Simulation summary

When the neutral complex [Cu(H2P2O7)(H2O)5] in water (octahedral, doublet, ligand bound by 1 phosphoryl O, protonated at phosphoryl O ×2; ligand, in any protonation state: pyrophosphate) is calculated with B3LYP-D4/C-PCM with 12 explicit outer waters, the dav(Cu–O_phosphoryl) is 1.957 angstrom, the mean Cu–O(aqua) distance is 2.190 angstrom, the number of hydrogen bonds accepted from the solute by outer-shell water molecules is 9 and the total number of HBs accepted from the outer solvating waters is 6.